* TeS5 (C2): r2SCAN+rVV10 E_f 0.05 eV per atom
* trigonal Rb2TiVCl6 (P-3m1, no. 164): r2SCAN+U E_f -1.97 eV per atom